Calculated properties

Mo-W-Co-Ni compound MoWCo4Ni2 (Cmmm, No. 65) by DFT-r2SCAN -> longest Mo–neighbour distance in the first coordination sphere 2.552 Å
MoO3-II (P21/m), +1.5% uniaxial strain along [100] by r2SCAN+rVV10 -> longest Mo–neighbour distance in the first coordination sphere 1.943 Å, ⟨ε⊥⟩ -0.400 %
Mo3SSe5 (Cm), -0.75% biaxial strain in the (001) plane by r2SCAN+D3(BJ) -> longest Mo–neighbour distance in the first coordination sphere 2.535 Å, strain perpendicular to the (001) plane 0.228 %
tungsten titanium molybdenum telluride WTiMo2Te8 (Imm2, No. 44), +2.4% uniaxial strain along [010] by r2SCAN+rVV10 -> longest Mo–neighbour distance in the first coordination sphere 2.736 Å, ⟨ε⊥⟩ -0.185 %
magnesium molybdenum nitride Mg3MoN4 (Pmn21, No. 31), -0.75% biaxial strain in the (010) plane by DFT-HSE06 -> longest Mo–neighbour distance in the first coordination sphere 1.857 Å, strain perpendicular to the (010) plane 0.650 %
wolframite-type NiMoO4, -1% biaxial strain in the (001) plane by DFT-HSE06 -> longest Mo–neighbour distance in the first coordination sphere 2.137 Å, strain perpendicular to the (001) plane 0.776 %
WMoSSe3 (P21/m, No. 11), at 0.5 GPa by r2SCAN+D3(BJ) -> longest Mo–neighbour distance in the first coordination sphere 2.535 Å, volumetric strain -1.094 %
Mo2Co3Si4 (Imm2), +1.2% biaxial strain in the (001) plane by DFT-r2SCAN -> longest Mo–neighbour distance in the first coordination sphere 2.394 Å, strain perpendicular to the (001) plane -0.981 %
niobium tungsten molybdenum selenide NbWMoSe6 (Cm, No. 8), at 3 GPa by r2SCAN+D3(BJ) -> longest Mo–neighbour distance in the first coordination sphere 2.532 Å, volumetric strain -5.389 %
Ta3MoSe8 (Imm2), -1% uniaxial strain along [100] by r2SCAN+D3(BJ) -> longest Mo–neighbour distance in the first coordination sphere 2.558 Å, ⟨ε⊥⟩ 0.197 %
Mo-Co compound MoCo5 (Cmmm, No. 65), +1.5% biaxial strain in the (100) plane by DFT-r2SCAN -> longest Mo–neighbour distance in the first coordination sphere 2.618 Å, strain perpendicular to the (100) plane -1.889 %
W3MoGe2Si6 (Pm, No. 6), +2% uniaxial strain along [010] by DFT-r2SCAN -> longest Mo–neighbour distance in the first coordination sphere 2.672 Å, ⟨ε⊥⟩ -0.248 %
zirconium molybdenum tin sulfide ZrMoSn2S8 (C2/m, No. 12), -2.4% uniaxial strain along [100] by DFT-r2SCAN -> longest Mo–neighbour distance in the first coordination sphere 2.432 Å, ⟨ε⊥⟩ 0.640 %
WMo3S2Te6 (Imm2, No. 44), +0.5% biaxial strain in the (010) plane by r2SCAN+rVV10 -> longest Mo–neighbour distance in the first coordination sphere 2.742 Å, strain perpendicular to the (010) plane -0.265 %
Mo-Au compound MoAu4 (C2/m, No. 12), +1% biaxial strain in the (010) plane by DFT-PBEsol -> longest Mo–neighbour distance in the first coordination sphere 2.865 Å, strain perpendicular to the (010) plane -1.512 %
Hf-Ti-Mo compound Hf4TiMo (Amm2, No. 38), at 2 GPa by DFT-r2SCAN -> longest Mo–neighbour distance in the first coordination sphere 2.927 Å, volumetric strain -1.603 %
Nb-W-Mo compound NbW3Mo (Fmm2, No. 42), at 2 GPa by DFT-r2SCAN -> longest Mo–neighbour distance in the first coordination sphere 2.753 Å, volumetric strain -0.699 %
TiMo7 (Cmmm), -1% biaxial strain in the (100) plane by DFT-r2SCAN -> longest Mo–neighbour distance in the first coordination sphere 2.735 Å, strain perpendicular to the (100) plane 0.720 %
Fe-Mo-Co compound Fe9Mo3Co2 (Amm2, No. 38), at 5 GPa by DFT-r2SCAN (remark: doubtful) -> longest Mo–neighbour distance in the first coordination sphere 2.910 Å, volumetric strain -2.315 %
Ti-Mo-Al compound Ti3MoAl2 (Cmmm, No. 65), +1.5% biaxial strain in the (100) plane by DFT-r2SCAN -> longest Mo–neighbour distance in the first coordination sphere 2.751 Å, strain perpendicular to the (100) plane -0.934 %